At the LDA level, rutile HfO2 shows a computed VBM–CBM gap of 3.68 eV. Experiment gives HfO2 (monoclinic, P21/c) a band gap of 5.8 eV.